First-principles data

gas-phase dissociation SnEtCl2 → SnCl2 + C2H5
functional: PBE0-D3(BJ)//ωB97X-D3(BJ)
remark: not checked against measurements
bond dissociation energy D_0: 0.88 eV

gas-phase dissociation ZnMe(OCH2CF3) → Zn(OCH2CF3) + CH3
functional: ωB97M-V//ωB97X-D3(BJ)
remark: not checked against measurements
bond dissociation energy D_0: 3.27 eV

TeI + I channel of gas-phase TeI2 dissociation
functional: B2GP-PLYP-D3(BJ)//ωB97X-D3(BJ)
remark: not checked against measurements
bond dissociation energy D_0: 1.52 eV

gas-phase dissociation CF2=CFCH=CH2 → CF2CFCHCH + H, parent molecule: 1,1,2-trifluoro-1,3-butadiene
functional: r2SCAN-D4//ωB97X-D3(BJ)
remark: not checked against measurements
bond dissociation energy D_0: 4.60 eV

dissociation of gaseous SiF2(OSiH3) into SiF2 and SiH3O
functional: ωB97M-V//ωB97X-D3(BJ)
remark: not checked against measurements
bond dissociation energy D_0: 3.40 eV

the gas-phase dissociation FeCpCl(CO) → FeCpCl + CO
functional: r2SCAN-D4//ωB97X-D3(BJ)
remark: not checked against measurements; a ground state's spin is unsure
bond dissociation energy D_0: 0.99 eV

GeClBr2 + Br channel of gas-phase GeClBr3 dissociation
functional: r2SCAN-D4//ωB97X-D3(BJ)
remark: not checked against measurements
bond dissociation energy D_0: 3.03 eV

dissociation of gaseous HfCl2(OH)2 into HfCl2(OH) and OH
functional: CCSD(T)//ωB97X-D3(BJ)
remark: not checked against measurements
bond dissociation energy D_0: 5.76 eV

the gas-phase dissociation MoCp(NH2) → Mo(NH2) + Cp
functional: B2GP-PLYP-D3(BJ)//ωB97X-D3(BJ)
remark: not checked against measurements; a structure keeps a stray imaginary mode
bond dissociation energy D_0: 4.14 eV

HfCl3 + Cl channel of gas-phase HfCl4 dissociation
functional: r2SCAN-D4//ωB97X-D3(BJ)
remark: not checked against measurements
bond dissociation energy D_0: 5.24 eV

reaction Ir(N2)(g) → Ir(g) + N2(g)
functional: ωB97M-V//ωB97X-D3(BJ)
remark: not checked against measurements
bond dissociation energy D_0: 0.81 eV

gas-phase dissociation pyridine → C5H4N (SMILES [c]1ccncc1) + H
functional: CCSD(T)//ωB97X-D3(BJ)
remark: not checked against measurements
bond dissociation energy D_0: 4.77 eV

gas-phase dissociation BMe2(OSiMe3) → BMe(OSiMe3) + CH3
functional: r2SCAN-D4//ωB97X-D3(BJ)
remark: not checked against measurements
bond dissociation energy D_0: 3.98 eV

InClBr + Cl channel of gas-phase InCl2Br dissociation
functional: ωB97M-V//ωB97X-D3(BJ)
remark: not checked against measurements
bond dissociation energy D_0: 3.68 eV

HfCl(OH)2 + Cl channel of gas-phase HfCl2(OH)2 dissociation
functional: ωB97M-V//ωB97X-D3(BJ)
remark: not checked against measurements
bond dissociation energy D_0: 5.35 eV

YBr(NH2) + Br channel of gas-phase YBr2(NH2) dissociation
functional: ωB97M-V//ωB97X-D3(BJ)
remark: not checked against measurements
bond dissociation energy D_0: 4.75 eV

fragmentation of OsO into osmium and oxygen atoms in the vapor phase
functional: CCSD(T)//ωB97X-D3(BJ)
remark: not checked against measurements; some of this molecule's thresholds have a large triples correction; a ground state's spin is unsure; lacks the spin-orbit correction
bond dissociation energy D_0: 4.98 eV

GeF3(PH3) + F channel of gas-phase GeF4(PH3) dissociation
functional: ωB97M-V//ωB97X-D3(BJ)
remark: not checked against measurements
bond dissociation energy D_0: 5.07 eV

MoCl2 + I channel of gas-phase MoCl2I dissociation
functional: ωB97M-V//ωB97X-D3(BJ)
remark: not checked against measurements
bond dissociation energy D_0: 2.49 eV

dissociation of gaseous GaF(NH2) into GaF and NH2
functional: PBE0-D3(BJ)//ωB97X-D3(BJ)
remark: not checked against measurements
bond dissociation energy D_0: 1.22 eV

GeF + F channel of gas-phase GeF2 dissociation
functional: PBE0-D3(BJ)//ωB97X-D3(BJ)
remark: not checked against measurements
bond dissociation energy D_0: 5.50 eV

gas-phase dissociation Zn(iPr) → Zn + iPr
functional: B2GP-PLYP-D3(BJ)//ωB97X-D3(BJ)
remark: not checked against measurements
bond dissociation energy D_0: 0.30 eV

RhClBr + Br channel of gas-phase RhClBr2 dissociation
functional: ωB97M-V//ωB97X-D3(BJ)
remark: not checked against measurements; a ground state's spin is unsure
bond dissociation energy D_0: 1.50 eV

gas-phase dissociation Nb(NEt2)3 → Nb(NEt2)2 + NEt2
functional: ωB97M-V//ωB97X-D3(BJ)
remark: not checked against measurements
bond dissociation energy D_0: 3.30 eV

gas-phase dissociation CuCl(vtms) → CuCl + SiMe3(vinyl), vtms: vinyltrimethylsilane
functional: r2SCAN-D4//ωB97X-D3(BJ)
remark: not checked against measurements
bond dissociation energy D_0: 2.22 eV

SiHFCl + Br channel of gas-phase SiHFClBr dissociation
functional: CCSD(T)//ωB97X-D3(BJ)
remark: not checked against measurements
bond dissociation energy D_0: 4.10 eV

the gas-phase dissociation As(NMe2)3 → As(NMe2)2 + NMe2
functional: B2GP-PLYP-D3(BJ)//ωB97X-D3(BJ)
remark: not checked against measurements
bond dissociation energy D_0: 2.45 eV

the gas-phase dissociation Co(CO)(NO)(OH2) → Co(CO)(OH2) + NO
functional: PBE0-D3(BJ)//ωB97X-D3(BJ)
remark: not checked against measurements
bond dissociation energy D_0: 1.83 eV

the gas-phase dissociation GeCl3I → GeCl2I + Cl
functional: PBE0-D3(BJ)//ωB97X-D3(BJ)
remark: not checked against measurements
bond dissociation energy D_0: 3.60 eV

gas-phase dissociation Cu(NHMe) → Cu + NHMe
functional: CCSD(T)//ωB97X-D3(BJ)
remark: not checked against measurements
bond dissociation energy D_0: 2.32 eV

the gas-phase dissociation BCl3(OMe2) → BCl3 + Me2O
functional: CCSD(T)//ωB97X-D3(BJ)
remark: not checked against measurements
bond dissociation energy D_0: 0.58 eV

the gas-phase dissociation Zr(OMe)4(NH3) → Zr(OMe)4 + NH3
functional: PBE0-D3(BJ)//ωB97X-D3(BJ)
remark: not checked against measurements
bond dissociation energy D_0: 0.50 eV